First-principles data

Formula & System & Functional & Remark & Result \\
\hline
wurtzite AlN alloyed with Sc at 27.1% of the cation sites & (0001)-oriented film at +1% epitaxial strain, biaxial, one Al35Sc13N48 special quasirandom structure, uniform switching through the hexagonal layered (h-BN-type) phase & HSE06 on r2SCAN+rVV10 geometries & not checked against measurements & switching barrier E_b 205.4 meV per formula unit \\
Ga-substituted polar orthorhombic Hf0.5Zr0.5O2 with Ga on 6.25% of cation sites and 1.56% of the O sites vacant to compensate it & zero stress, one Hf15Zr15Ga2O63 SQS supercell, best unconstrained minimum-energy path found for switching 32 f.u. & DFT (LDA) & not checked against measurements & switching barrier E_b 30.9 meV per formula unit \\
polar orthorhombic (Pca21) HfO2 with Ni on 9.38% of the cation sites and compensating vacancies on 4.69% of the O sites & stress-free, one quasi-random Hf29Ni3O61 cell, uniform polarization reversal with oxygen crossing the cation planes, through Pbcm & DFT (LDA) & not checked against measurements & switching barrier E_b 148.6 meV per formula unit; relative energy of the reversed state (initial state = 0, dopants not redistributed) 41.2 meV per formula unit \\
Ba-substituted polar orthorhombic HfO2 with Ba on 3.12% of cation sites and 1.56% of the O sites vacant to compensate it & ε = +1% (biaxial), (111) film, Hf31BaO63 SQS supercell, uniform P reversal along the tetragonal-mediated path & r2SCAN+rVV10 & not checked against measurements; the tetragonal structure is distorted & switching barrier E_b 76.1 meV per formula unit; relative energy of the reversed state (initial state = 0, dopants not redistributed) 46.5 meV per formula unit; half the switched polarization along c 46.6 μC cm⁻²; projection of the spontaneous electric polarisation onto the film normal 26.8 μC cm⁻² \\
wurtzite ZnO alloyed with Mg at 8.33% of the cation sites & unstressed, one Zn44Mg4O48 SQS, uniform polarity inversion across the flat-layer hexagonal state & DFT-r2SCAN & not checked against measurements & switching barrier E_b 103.2 meV per formula unit; relative energy of the reversed state (initial state = 0, dopants not redistributed) 0.0 meV per formula unit \\
o-Hf0.5Zr0.5O2 (Pca2₁, polar) with 1.56% of O sites vacant and uncompensated & ε = -2% (biaxial), (001) film, Hf16Zr16O63 SQS supercell, uniform P reversal along the tetragonal-mediated path & DFT-PBEsol & not checked against measurements & switching barrier E_b 58.7 meV per formula unit; relative energy of the reversed state (initial state = 0, dopants not redistributed) -0.2 meV per formula unit; half the switched polarization along c 61.2 μC cm⁻² \\
polar orthorhombic (Pca21) Hf0.5Zr0.5O2 with La on 6.25% of the cation sites, Ti on 3.12% of the cation sites and compensating vacancies on 1.56% of the O sites & stress-free, one quasi-random Zr15Hf14La2TiO63 cell, uniform polarization reversal through the tetragonal structure & DFT-PBEsol & not checked against measurements & switching barrier E_b 30.7 meV per formula unit; relative energy of the reversed state (initial state = 0, dopants not redistributed) 7.0 meV per formula unit; half the switched polarization along c 47.7 μC cm⁻² \\
polar orthorhombic (Pca21) HfO2 with Ce on 6.25% of the cation sites & (001) film, in-plane biaxial strain -3%, a single quasi-random Hf30Ce2O64 configuration, best (lowest) unconstrained path found for reversing P in 32 f.u. & DFT-r2SCAN & not checked against measurements; the path passes a structure below both polar states & switching barrier E_b 37.3 meV per formula unit \\
polar orthorhombic (Pca21) ZrO2 with Gd on 6.25% of the cation sites and compensating vacancies on 1.56% of the O sites & (111) film at -1% biaxial strain, one quasi-random Zr30Gd2O63 cell, uniform polarization reversal with the polar and spacer layers swapping roles & HSE06 on r2SCAN+rVV10 geometries & not checked against measurements & switching barrier E_b 20.8 meV per formula unit \\
wurtzite GaN with 12.5% Li and 12.5% Nb on the cation sublattice & zero stress, one Ga36Li6Nb6N48 SQS supercell, best unconstrained minimum-energy path found for switching 48 f.u. & HSE06 on r2SCAN+rVV10 geometries & not checked against measurements; the saddle is unconfirmed & switching barrier E_b 60.8 meV per formula unit \\
wurtzite AlN with 8.33% Zn and 4.17% V on the cation sublattice & zero stress, one Al42Zn4V2N48 SQS supercell, best unconstrained minimum-energy path found for switching 48 f.u. & DFT-r2SCAN & not checked against measurements & switching barrier E_b 84.4 meV per formula unit \\
wurtzite GaN alloyed with Lu at 8.33% of the cation sites & (0001) film, in-plane biaxial strain 0%, a single quasi-random Ga44Lu4N48 configuration, best (lowest) unconstrained path found for reversing P in 48 f.u. & DFT (LDA) & not checked against measurements & switching barrier E_b 108.2 meV per formula unit \\
wurtzite AlN alloyed with Sc at 8.33% of the cation sites & (0001) film, in-plane biaxial strain -2%, a single quasi-random Al44Sc4N48 configuration, best (lowest) unconstrained path found for reversing P in 48 f.u. & r2SCAN+rVV10 & not checked against measurements & switching barrier E_b 87.1 meV per formula unit \\
polar o-phase of ZrO2 (Pca2_1) with Si substituting 6.25% of the cations and 1.56% of the O sites left vacant without charge compensation & zero stress, single Zr30Si2O63 SQS cell, homogeneous polarization switching with polar and spacer layers interchanged & HSE06 on r2SCAN+rVV10 geometries & not checked against measurements & switching barrier E_b 31.2 meV per formula unit \\
polar orthorhombic (Pca21) Hf0.5Zr0.5O2 with Ce on 6.25% of the cation sites & (001) film, in-plane biaxial strain -2%, a single quasi-random Hf15Zr15Ce2O64 configuration, best (lowest) unconstrained path found for reversing P in 32 f.u. & DFT-r2SCAN & not checked against measurements & switching barrier E_b 33.5 meV per formula unit \\
polar orthorhombic (Pca21) Hf0.5Zr0.5O2 with Gd on 6.25% of the cation sites and compensating vacancies on 1.56% of the O sites & (111) film at -3% biaxial strain, one quasi-random Hf15Zr15Gd2O63 cell, uniform polarization reversal with the polar and spacer layers swapping roles & DFT-PBEsol & not checked against measurements & switching barrier E_b 34.7 meV per formula unit; relative energy of the reversed state (initial state = 0, dopants not redistributed) 22.1 meV per formula unit; half the switched polarization along c 53.6 μC cm⁻² \\
wurtzite GaN alloyed with La at 8.33% of the cation sites & (0001) film, in-plane biaxial strain -3%, a single quasi-random Ga44La4N48 configuration, best (lowest) unconstrained path found for reversing P in 48 f.u. & r2SCAN+rVV10 & not checked against measurements & switching barrier E_b 94.4 meV per formula unit \\
polar orthorhombic HfO2 (space group Pca2₁) & (101)-oriented film under +2% epitaxial (biaxial) strain, coherent switching by the shift-across (SA) path through Pbcm & DFT (LDA) & not checked against measurements & switching barrier E_b 198.3 meV per formula unit; half the switched polarization along c 69.8 μC cm⁻² \\
Al-substituted polar orthorhombic Hf0.5Zr0.5O2 with Al on 6.25% of cation sites and 1.56% of the O sites vacant to compensate it & ε = +1% (biaxial), (111) film, Hf15Zr15Al2O63 SQS supercell, uniform P reversal along the tetragonal-mediated path & DFT-r2SCAN & not checked against measurements; the tetragonal structure is distorted & switching barrier E_b 43.9 meV per formula unit; relative energy of the reversed state (initial state = 0, dopants not redistributed) 36.0 meV per formula unit; half the switched polarization along c 38.1 μC cm⁻² \\
Sr-substituted polar orthorhombic HfO2 with Sr on 3.12% of cation sites and 1.56% of the O sites vacant to compensate it & ε = +1% (biaxial), (001) film, Hf31SrO63 SQS supercell, uniform P reversal along the tetragonal-mediated path & HSE06 on r2SCAN+rVV10 geometries & not checked against measurements; the tetragonal structure is no minimum here, so the path may pass by others & switching barrier E_b 73.5 meV per formula unit \\
La-substituted polar orthorhombic Hf0.5Zr0.5O2 with La on 6.25% of cation sites and 1.56% of the O sites vacant to compensate it & film orientation (111), biaxial strain -1%, one Hf15Zr15La2O63 SQS, switching path: uniform, via Pbcm, oxygen through the cation planes & DFT (LDA) & not checked against measurements & switching barrier E_b 131.5 meV per formula unit; relative energy of the reversed state (initial state = 0, dopants not redistributed) 7.7 meV per formula unit; half the switched polarization along c 64.4 μC cm⁻² \\
wurtzite AlN alloyed with Er at 33.3% of the cation sites & unstressed, one Al32Er16N48 SQS, uniform polarity inversion across the flat-layer hexagonal state & r2SCAN+rVV10 & not checked against measurements & switching barrier E_b 202.2 meV per formula unit; relative energy of the reversed state (initial state = 0, dopants not redistributed) 1.9 meV per formula unit; half the switched polarization along c 107.5 μC cm⁻² \\
wurtzite AlN with Dy on 16.7% of the cation sites & stress-free, one quasi-random Al40Dy8N48 cell, lowest unconstrained path found for polarization reversal in 48 formula units & DFT (LDA) & not checked against measurements & switching barrier E_b 66.3 meV per formula unit \\
wurtzite AlN with 25% Mg and 12.5% Ta on the cation sublattice & (0001) film, in-plane biaxial strain -2%, a single quasi-random Al30Mg12Ta6N48 configuration, best (lowest) unconstrained path found for reversing P in 48 f.u. & HSE06 on r2SCAN+rVV10 geometries & not checked against measurements & switching barrier E_b 60.2 meV per formula unit \\